formula, system, method, remark, result
a-Si3N4 with 4.3 NH2/nm² and 4.3 NH/nm², "MoO2Br2 adsorbed on a full inhibitor layer of acetylacetone (enol) (bound by Hacac + NH2* → C5H7O2* + NH3; 3.4 per nm²), 1.16 nm² cell", transition-state theory on HSE06-D3(BJ)//r2SCAN+rVV10, not checked against measurements; one patch of a glass that a learned potential made; the slab has a lower form; with estimated vibrations, k_B T² d ln k_des/dT for molecular desorption at 400 °C 0.99 eV; base-10 logarithm of the rate constant for desorption of the intact molecule in s⁻¹ at 250 °C 7.7; base-10 logarithm of the rate constant for desorption of the intact molecule in s⁻¹ at 400 °C 9.8; base-10 logarithm of the rate constant for desorption of the intact molecule in s⁻¹ at 550 °C 11.2
amorphous SiO2 with 4.1×10¹⁴ OH/cm², "bis(ethylcyclopentadienyl)ruthenium adsorbed on a full inhibitor layer of HCOOH (bound by HCOOH + OH* → CHO2* + H2O; 4.1 per nm²), less one molecule per cell,, 1.45 nm² cell", transition-state theory on ωB97M-V//r2SCAN+rVV10, not checked against measurements; one patch of a glass that a learned potential made; the slab has a lower form; with estimated vibrations, k_B T² d ln k_des/dT for molecular desorption at 250 °C 0.84 eV; base-10 logarithm of the rate constant for desorption of the intact molecule in s⁻¹ at 150 °C 8.2; base-10 logarithm of the rate constant for desorption of the intact molecule in s⁻¹ at 250 °C 10.2; base-10 logarithm of the rate constant for desorption of the intact molecule in s⁻¹ at 350 °C 11.5
"Ru (0001), bare", "bis(ethylcyclopentadienyl)ruthenium adsorbed on a full inhibitor layer of pyridine (bound by pyridine → pyridine*; 2.5 per nm²), less one molecule per cell,, 1.57 nm² cell", transition-state theory on rev-vdW-DF2//r2SCAN+rVV10, not checked against measurements; with estimated vibrations, k_B T² d ln k_des/dT for molecular desorption at 250 °C 0.94 eV; base-10 logarithm of the rate constant for desorption of the intact molecule in s⁻¹ at 150 °C 7.0; base-10 logarithm of the rate constant for desorption of the intact molecule in s⁻¹ at 250 °C 9.2; base-10 logarithm of the rate constant for desorption of the intact molecule in s⁻¹ at 350 °C 10.6
"W (110), bare", "methoxo(methyl)bis(methylcyclopentadienyl)hafnium adsorbed, 1.13 nm² cell", transition-state theory on rev-vdW-DF2//r2SCAN+rVV10, this method missed its lab check on desorption; crowded by its periodic images; the adsorbed molecule has a nearly broken bond, k_B T² d ln k_des/dT for molecular desorption at 250 °C 2.66 eV; base-10 logarithm of the rate constant for desorption of the intact molecule in s⁻¹ at 150 °C -10.2; base-10 logarithm of the rate constant for desorption of the intact molecule in s⁻¹ at 250 °C -4.1; base-10 logarithm of the rate constant for desorption of the intact molecule in s⁻¹ at 350 °C 0.0; base-10 logarithm of the rate constant for desorption of the intact molecule in s⁻¹ at 450 °C 2.9
amorphous Al2O3 with 7.2×10¹⁴ OH/cm², "MoCl5 adsorbed on a full inhibitor layer of 1,2,4-triazole (bound by triazole + OH* → C2H2N3* + H2O; 2.7 per nm²), less one molecule per cell,, 1.11 nm² cell", transition-state theory on optB88-vdW//r2SCAN+rVV10, not checked against measurements; one patch of a glass that a learned potential made; the slab has a lower form; with estimated vibrations, k_B T² d ln k_des/dT for molecular desorption at 400 °C 1.81 eV; base-10 logarithm of the rate constant for desorption of the intact molecule in s⁻¹ at 250 °C 0.6; base-10 logarithm of the rate constant for desorption of the intact molecule in s⁻¹ at 400 °C 4.5; base-10 logarithm of the rate constant for desorption of the intact molecule in s⁻¹ at 550 °C 7.0